## otherwise clean AlN(10-10), reaction H2O(g) + H* → OH* + H2(g) (exchange with a surface group; the molecule's H atom bonds to the surface group's H atom, and the rest of the molecule stays on the surface) at a surface Al atom, 1.23 nm² cell
r²SCAN+rVV10 results
transition-state Bader charge of the reacting Al atom: 2.50 e
transition-state Bader charge of the reacting O atom: -1.42 e

## gas-phase ion-pair formation e⁻ + Cr(CO)5(SMe2) → Cr(CO)4(SMe2)⁻ + CO⁺ + e⁻
B2GP-PLYP-D3(BJ)//ωB97X-D3(BJ) results
remark: not checked against measurements; spin-contaminated
thermochemical threshold at 0 K: 14.89 eV

## bare Ru(0001), Ti atom (bonded to 4 O) of intact adsorbed Ti(OiPr)4, coverage 0.63 per nm²
RPBE ΔSCF on r²SCAN+rVV10 geometries results
remark: not checked against measurements; less sure for a transition metal in a compound
core-level Ti 2p3/2 binding-energy shift (relative to Ti bonded to 4 O in gaseous Ti(OiPr)4, after adding the adsorbate-free surface's work function): -1.31 eV

## InGaZnO4 (P2/m), interstitial N, Ga and Zn ordered in rows, charge 0, spin 1/2, about Cs symmetry, nucleus: O with 2 Ga at 1.94 to 2.00 Å and 2 Zn at 1.96 Å, 2.59 Å from the atom with the most spin
DD-PBE0 on HSE06 geometries results
¹⁷O Fermi contact term: 3.48 MHz
A_dip(¹⁷O) (A∥ = A_iso + 2A_dip): -1.13 MHz
¹⁷O quadrupolar coupling constant C_Q: 1.64 MHz
Voronoi spin population of the atom: 0.002 electrons

## NiAl (Pm-3m, no. 221), Sc solute, rich limits set by the pure elements or spontaneous vacancies, ignoring other compounds
optB86b-vdW on r²SCAN geometries results
remark: the same calculation in r2SCAN missed its lab check; this route is in doubt
Ni-rich equilibrium activation enthalpy of diffusion via V_Ni, with its most stable site as the zero of energy: 6.32 eV
activation energy for Al-vacancy-mediated diffusion at equilibrium under Ni-rich conditions, referenced to the most stable site: 2.44 eV
activation energy for Ni-vacancy-mediated diffusion at equilibrium under Al-rich conditions, referenced to the most stable site: 3.13 eV
Al-rich equilibrium activation enthalpy of diffusion via V_Al, with its most stable site as the zero of energy: 3.51 eV

## HF-induced cleavage of the Sn-O bond in the Sn(OH)3-OZn(OH)(H2O)2 cluster model of an In, Ga, Zn or Sn oxide (e.g. IGZO or ITO), in aqueous solution, 3 further explicit waters, etchant at 1 mol/L, a path on which the metal first binds the new group
ωB97M-V/C-PCM//B3LYP-D4 results
remark: this method missed its lab check; includes the metal's uptake of water; the metal may hold too few waters; forms with a further bridge, which can be much lower, were left out
G_rel of the 1st TS (forming Sn–F bond, 25 °C, zero at separated reactants): -93.9 kJ/mol
G_rel of the intermediate after coordination of a new non-water ligand to the metal and before bond cleavage (25 °C, reference: separated reactants): -149.5 kJ/mol
free energy of the second transition state (Sn–O bond breaking) relative to the isolated reactants at 25 °C: -88.7 kJ/mol
relative Gibbs energy of the post-reaction complex (25 °C, separated reactants as zero): -117.9 kJ/mol

## the reaction HCOOH* → HCOO* + H* on Ir(111) precovered with 3.9 CO per nm², 1.03 nm² cell
rev-vdW-DF2 results
remark: not checked against measurements
reaction energy with each species adsorbed separately: -0.43 eV

## Al vacancy near the SiO2/Al0.25Ga0.75N interface, polar faces of Al0.25Ga0.75N, 3.1 Å into the Al0.25Ga0.75N from interface 1, the metal face, (0001), of Al0.25Ga0.75N against SiO2, at a site bonded to 4 N
TASK results
remark: one site in one model; shallow levels aren't counted; the defect moves or rebonds away from this site; includes a wider rearrangement of the stack
most stable defect charge state with the Fermi energy at the valence-band maximum of Al0.25Ga0.75N: 3 e
charge state with the lowest formation energy for E_F at the CBM of Al0.25Ga0.75N: -3 e

## GeSe2 (amorphous), one CH4 molecule, at one cell's lowest site, centred 3.61 Å from the nearest atom of the undisturbed glass, closest contact H to Se 3.09 Å
rev-vdW-DF2 on r²SCAN+rVV10 geometries results
remark: not checked against measurements; a learned potential made the glass
solution energy E_sol (gas-phase reference, negative = bound): -0.30 eV

## amorphous In-Ga-Zn oxide (In:Ga:Zn = 2:1:3), O atom (bonded to 2 In and 2 Zn; 3.91 Å from the defect) at interstitial H (charge +1; as a hydroxyl; nearest metals Ga at 2.5 Å, In at 2.5 Å, Ga at 2.8 Å, Zn at 2.9 Å and In at 2.9 Å)
LAK on r²SCAN geometries results
remark: such values missed their lab check; a learned potential made the glass
¹⁷O quadrupolar coupling constant C_Q: 2.30 MHz

## PtAl (P2_13, no. 198), free-standing (100) nanofilm (thickness 3.9 nm), 32 atomic layers, both faces Al/Pt-terminated and cut 0.92 Å above the next Al/Pt layer
PBEsol on rescaled r²SCAN geometries results
DOS at E_F: 0.133 states/(eV atom)

## normal-density amorphous SiO2 generated by bond switching, one HF molecule, at one cell's lowest site, centred 2.6 Å from the nearest atom of the undisturbed glass, closest contact H to O 1.66 Å, at rest
r²SCAN+rVV10 results
remark: the glass is a bond-switching model
rigid-host harmonic ω_max of the guest: 3490 1/cm
2nd highest harmonic vibrational wavenumber of the guest in the rigid glass: 750 1/cm
3rd highest harmonic normal-mode frequency of the gas species with the glass network fixed: 670 1/cm
guest harm. vib. freq. (4th highest, glass fixed): 210 1/cm
guest harm. vib. freq. (5th highest, glass fixed): 110 1/cm
guest harm. vib. freq. (6th highest, glass fixed): 70 1/cm

## GaAs (F-43m), Ti on Ga's site at the Ga core of the Lomer edge dislocation, Burgers vector 1/2⟨110⟩, line along ⟨110⟩, glide plane (001), core structure: 5/7 ring, one defect per 16.0 Å of line
DFT-r2SCAN results
remark: this method missed its lab check in Si; may be much too strong, as the cell's other dislocations add to the shear; the crystal between the cell's cores is strongly sheared
dislocation binding energy for a Fermi level 0.24 eV above the valence band maximum, positive if attractive: 0.68 eV
dislocation binding energy for a Fermi level 0.37 eV above the valence band maximum, positive if attractive: 0.68 eV

## hydroxylated α-Al2O3(0001), with 15.3 bridging OH per nm², reaction O-GaMe2* + H2O → O-GaMe(OH)* + CH4 (co-reactant's ligand exchange; following O-H* + GaMe3 → O-GaMe2* + CH4; the grafted Ga is bonded to one O and one OH of the surface), 1.37 nm² cell
r²SCAN+rVV10 results
change in zero-point energy from the adsorbed initial state to the transition state: -0.11 eV
zero-point correction to E_TS − E(separated reactants): 0.00 eV
zero-point energy correction to the reaction energy (separated reactants to separated products): 0.06 eV

## aqueous-phase reaction of OH⁻ and N(CH3)4⁺ with the silicon cluster model SiH(SiH3)F-SiH3 that breaks the Si–Si bond, 3 further explicit waters, etchant at 1 mol/L, its parts already together, associative path
LC-ωPBE-D3(BJ)/SMD//B3LYP-D4 results
remark: this method missed its lab check
ΔG‡ at 25 °C (maximum rise in G from the reactants or any prior minimum): 45.4 kJ/mol
base-10 logarithm of the per-bond Eyring rate in s⁻¹ at 25 °C and a pre-associated etchant concentration of 1 mol L⁻¹: 4.8

## amorphous 1:3:2 indium-gallium-zinc oxide, O atom (neighbours Ga at 1.87 Å (which has 4 O), Ga at 1.95 Å (5 O), Zn at 1.96 Å (4 O)), defect-free, quenched sample 6, 1 eV broadening, energy scale calibrated to ZnO's measured peak
LAK with a full core hole on r²SCAN geometries results
remark: not checked against measurements; a learned potential made the glass
cross section at the 1st of 3 maxima in the O K-edge NEXAFS spectrum: 1.15 Mb
absolute height of the 2nd of 3 peaks in the oxygen K-edge absorption spectrum: 1.00 Mb
O K-edge NEXAFS cross section at the 3rd of 3 maxima: 0.69 Mb